Simulation summary

formula & system & functional & remark & Arrhenius activation energy at 250 °C, relative to the adsorbed state [eV] & log₁₀ of the Arrhenius prefactor for the surface reaction starting from the adsorbed state, in s⁻¹, at 250 °C & log10(k/s⁻¹) from the adsorbed state at 250 °C & log10(k_−1/s⁻¹) for the reverse step at 250 °C & log10 of the reactive sticking probability at 250 °C \\
\hline
a-SiO2 with a surface OH coverage of 4.1 per nm² & reaction O-H* + HfCp(NMe2)3 → O-Hf(C5H5)(NMe2)2* + HNMe2 (HfCp(NMe2)3 = (cyclopentadienyl)tris(dimethylamido)hafnium) at a full inhibitor layer of pivalic acid (bound by tBuCOOH + OH* → C5H9O2* + H2O; 2.8 per nm²), 1.45 nm² cell, gas at 10 Pa & transition-state theory on r2SCAN+rVV10 & not checked against measurements; a spectator ligand has slipped on or left its metal; one patch of a glass that a learned potential made; the slab has a lower form; with estimated vibrations & 1.44 & 9.1 & -4.7 & 8.8 & -16.4 \\